SiH2CH2CHCH2* → CH2CHCH2* + SiH2* reaction on silicon-terminated MnP-type RhSi(011) (axes b < a < c) by RPBE//rev-vdW-DF2 (remark: no saddle, as the path falls straight to the products) => barrier along the proposed path, relative to the adsorbed reactant 0.15 eV
polar orthorhombic (Pca21) HfO2 with Ta on 12.5% of the cation sites and N on 6.25% of the anion sites, stress-free, one quasi-random Hf28Ta4O60N4 cell by HSE06 (remark: not checked against measurements) => Hill-averaged bulk modulus 224 GPa, isotropic aggregate shear modulus, (GV + GR)/2 120 GPa
diamond (C), oxygen–vacancy pair (OC–VC), charge 0, spin 1, about C3v symmetry by HSE06 => total spin population on the C atoms 1.99 electrons, total spin population on the O atoms 0.01 electrons
amorphous InGaZnO4 with 6.9 OH per nm², reacted HF (split into F (on Ga) and H (on O)), coverage 0.86 per nm² by r2SCAN on r2SCAN+rVV10 geometries (remark: one small patch, and a learned potential made the glass; the surface is metastable, as it has a lower form; other products may be lower) => change in the vacuum energy level from the adsorbate-free to the adsorbate-covered surface 0.30 eV
MnP-type NiSi(010) / about 5 Å of melt-quenched TaN / MnP-type NiSi(010) junction, mean of 3 small samples, listed from the bottom up, close-packed rows parallel by r2SCAN + Landauer transport (remark: this method missed its lab check on sharp joins of pure metals; a learned potential made the glass; the film has reacted with the leads) => specific resistance 4.32 fΩ m²
the reaction Ti(NH3)* → Ti* + NH3* on N/Ti-terminated TiN(100) by r2SCAN+rVV10//rev-vdW-DF2 (remark: the same calculation in rev-vdW-DF2 missed its lab check) => transition-state energy relative to the adsorbed reactant 0.39 eV
perovskite SrTiO3 with 1 La for Sr and 1 Na for Sr in 8 formula units, lowest arrangement found, stress-free, space group C2, pseudocubic axes a ≤ b ≤ c by PBEsol (remark: not checked against measurements; functionals disagree on whether it's polar; omits the quantum motion that keeps real SrTiO3 non-polar; includes local shifts around the defects) => mean polar off-centring of titanium along the a axis 0.046 Å, mean Ti polar displacement along the b axis 0.046 Å, average polar displacement of Ti along c 0.000 Å
otherwise hydrogen-terminated Si(110) surface, reaction NH3(g) → NH2* + H* (dissociative adsorption) at two top atoms that surface each other across a trough (bare Si and bare Si), 1.25 nm² cell by r2SCAN+rVV10 => ZPE contribution to the surface reaction barrier Ea, referenced to the adsorbed reactant -0.15 eV, ΔE_ZPE of the TS with respect to the separated reactants -0.04 eV, ΔZPE_ads before reaction 0.11 eV, zero-point energy correction to the reaction energy from the separated reactants to the product -0.02 eV
aqueous-phase scission of the zirconium–oxygen bond in ZrF3-OZr(OH)3 (a molecular model for ZrO2) by HCl, 3 further explicit waters, etchant at 1 mol/L, its parts already together, a path on which the metal first binds the new group by ωB97M-V/SMD//B3LYP-D4 (remark: this method missed its lab check; the metal has fewer neighbors than in many solids, so may react far more easily than its film; the metal may hold too few waters; ωB97M-V's barriers on metals are below measured ones; forms with a further bridge, which can be much lower, were left out) => ΔG‡(25 °C, largest rise from reactants or any earlier minimum, incl. off-path) 60.8 kJ/mol, log10(k_Eyring/s⁻¹) per bond at 25 °C with 1 mol/L pre-associated etchant 2.1
α-quartz SiO2 [P3221], complex of gallium substituting for silicon and phosphorus substituting for silicon (GaSi–PSi), charge 0, atom: P with 4 O at 1.49 to 1.55 Å, part of the defect by r2SCAN => ground-state partial charge on phosphorus from Bader analysis 3.84 e
gas-phase reaction Hf(MeCp)2Me(OMe) + NH3 → Hf(MeCp)2Me(NH2) + MeOH by transition-state theory on ωB97M-V (remark: not checked against measurements; the barrier from the reactants' complex may be much higher) => base-10 logarithm of the per-molecule reaction rate in s⁻¹ at 200 °C and p(co-reactant) = 100 Pa -7.4, base-10 logarithm of the per-molecule reaction rate in s⁻¹ at 300 °C and p(co-reactant) = 100 Pa -5.9, base-10 logarithm of the per-molecule reaction rate in s⁻¹ at 400 °C and p(co-reactant) = 100 Pa -4.8
CH2NC(ads) → CH2(ads) + CN(ads) on NiSi2(111) with Si termination by rev-vdW-DF2 (remark: this method missed its lab check) => transition-state energy relative to the adsorbed reactant 1.05 eV